First-principles data

With LAK on r2SCAN geometries, we obtain for a Ga atom (bonded to 4 O at 1.82 to 1.89 Å) (the highest in coupling of 3 such) in non-crystalline Ga-Zn oxide of metal composition Ga:Zn = 1:1 (defect-free, quenched sample 1) (remark: such values missed their lab check; a learned potential made the glass) a C_Q (e²qQ/h) of ⁷¹Ga of 12.3 MHz.
Calculations on a Ga atom (bonded to 5 O at 1.84 to 2.06 Å) in non-crystalline In-Ga oxide of metal composition In:Ga = 1:1 (defect-free, quenched sample 2) with LAK on r2SCAN geometries (remark: such values missed their lab check; a learned potential made the glass) yield a C_Q (e²qQ/h) of ⁷¹Ga of 24.5 MHz.
Calculations on a Ga atom (bonded to 5 O; 2.51 Å from the defect) at an O vacancy holding two H (charge +2; as one H on metal and a hydroxyl; the missing O was bonded to 2 In and 1 Zn; nearest metals In at 2.0 Å, In at 2.3 Å, Zn at 2.7 Å, Ga at 3.4 Å and Ga at 3.6 Å) in amorphous InGaZnO4 with r2SCAN (remark: such values missed their lab check; a learned potential made the glass; the structure isn't a minimum in HSE06) yield a C_Q (e²qQ/h) of ⁷¹Ga of 8.8 MHz and an EFG asymmetry parameter η of 0.63.
Calculations on a Ga atom (bonded to 4 O; 2.64 Å from the defect) at interstitial H (charge +1; as a hydroxyl; nearest metals Ga at 2.2 Å, Ga at 2.3 Å, Ga at 2.6 Å, Ga at 2.8 Å and Ga at 3.4 Å) in amorphous Ga-Zn oxide (Ga:Zn = 2:1) with r2SCAN (remark: such values missed their lab check; a learned potential made the glass) yield a C_Q (e²qQ/h) of ⁷¹Ga of -11.0 MHz and an EFG asymmetry parameter η of 0.74.